DFT results

## near-interface Si dangling bond with three C neighbours in SiO$_2$ on the polar 4H-SiC surfaces, 0.8 Å into the 4H-SiC from interface 1, the Si face, (0001), of 4H-SiC against SiO2, total charge 0, reaction: Si• + H2S → Si-SH + H
RPBE results
remark: one path at one site in one model; the end is hardly a minimum; not checked against measurements
FS energy referenced to the separated reactants, neutral dangling bond and gas-phase H$_2$S: 3.22 eV

## Si dangling bond backed by two O and one Si near the SiO$_2$/Si(110) interface, 1.4 Å into the amorphous SiO2 from interface 1, total charge 0, reaction: among the atoms of Si• + H2S, a step that breaks S-H and forms Si-H
RPBE results
remark: one path at one site in one model; the products have a lower arrangement; not checked against measurements
FS energy referenced to the separated reactants, neutral dangling bond and gas-phase H$_2$S: 1.40 eV